Calculated properties

yttrium bismuth oxide (YBiO4) (#13)
functional: DFT (r2SCAN)
remark: without LO-TO splitting
highest-frequency Γ mode without LO–TO splitting: 635 cm^-1